Computed values

Mg2GaVO6 in R3 by PBEsol => ε_s 19.9
monoclinic Ba2SbGeAs in P2_1/m by PBEsol => calculated energy band gap 0.00 eV
hexagonal WSe2 in P-6m2, [11-20], [1-100] shear strain component = +3.6% by HSE06 => calculated energy band gap 1.61 eV [measured: unstrained WSe2 (layer-type, P63/mmc): band gap 1.2 eV]
trigonal CuSrTeO6 in P-31m by r2SCAN => E_form -1.18 eV atom⁻¹
monoclinic C6H5N3OS in P2_1, at a pressure of 2 GPa by HSE06+D3(BJ) => calculated direct band gap 3.443 eV
monoclinic In2Na2S3Te in C2 by PBEsol (remark: without LO-TO splitting) => highest phonon wavenumber at q = 0 (without LO–TO splitting) 321 cm^-1
hexagonal MnS2 in P6_3mc, (0001) biaxial strain, ε = -3.6% by rev-vdW-DF2 => mean in-plane stress σ_∥ (positive = tensile) -3.192 GPa
rhombohedral MoZrCN in R3m by PBEsol => mean atomic volume 11.0 Å^3/atom
tetragonal Fe2Y2O5 in P4_2/m by PBEsol+SOC => net magnetic moment μ 0.44 μB/atom
tetragonal NiPtFeMn in P4mm by PBEsol (remark: not the ground state) => mean atomic volume 12.8 Å^3/atom
monoclinic KCN5O2 in Cc, (001) biaxial strain, ε = -1.5% by PET-MAD-S 1.6 (machine-learned potential) => strain energy 0.346 meV per atom, mean in-plane stress σ_∥ (positive = tensile) -0.315 GPa
hexagonal IrCaO3 in P6_322, (0001) biaxial strain, ε = +0.5% by r2SCAN+SOC => DOS near E_F (about ±0.2 eV) 0.346 states/eV per atom, strain energy 0.385 meV per atom, mean in-plane stress σ_∥ (positive = tensile) 0.891 GPa